First-principles data

Task: estimate the HSE06 on r2SCAN geometries result for an O atom (bonded to 3 In; 3.42 Å from the defect) at an O vacancy (charge +2; the missing O was bonded to 2 In and 1 Ga; nearest metals Ga at 2.1 Å, In at 2.5 Å, In at 2.5 Å, Ga at 2.6 Å and Ga at 3.3 Å) in amorphous InGaZnO4 (remark: such values missed their lab check; a learned potential made the glass).
Answer: ¹⁷O quadrupolar coupling constant C_Q 5.31 MHz